{"compound": "In3Al2P3Sb2", "space_group": "Cm", "method": "PBEsol", "calculated band gap Eg [eV]": 0.5}
{"compound": "molybdenum monoboride", "space_group": "Pnma", "method": "PBEsol", "average DOS within approximately ±0.4 eV of the Fermi level [states/eV per atom]": 0.539, "polycrystalline shear modulus in the Voigt-Reuss-Hill approximation [GPa]": 148.9, "modulus of elasticity (Hill average) [GPa]": 387.9, "Hill-averaged Poisson ratio": 0.302, "longitudinal wave velocity of the polycrystalline aggregate [km s⁻¹]": 7.777, "vt (polycrystal) [km s⁻¹]": 4.141, "experiment": "MoB (α, I41/amd): Young's modulus 345 GPa (298 K)"}
{"compound": "ScCoC2(100) slab", "space_group": "P4/nmm", "system": "8.3 Å thick layer", "method": "LDA", "electron work function [eV]": 3.8}
{"compound": "Sc2TiB6", "space_group": "P6/mmm", "method": "r2SCAN", "volume [Å³/atom]": 10}
{"compound": "Ge4Te3Se", "space_group": "Pm-3m", "method": "r2SCAN+rVV10", "enthalpy of formation [eV atom⁻¹]": 0.0}
{"compound": "BaMg3La2", "space_group": "P4/mmm", "system": "O_i^0, 24-atom cell, μi = μi(pure element)", "method": "MACE-MPA-0 (machine-learned potential)", "formation energy E_f [eV]": -4.9}
{"compound": "InBi", "space_group": "P63mc", "system": "(11-20) surface, 7.1 Å film", "method": "r2SCAN", "conduction band minimum below the vacuum level [eV]": 4.0}
{"compound": "WRu3Si2", "space_group": "P4/mmm", "method": "PBEsol", "enthalpy of formation [eV atom⁻¹]": -0.5}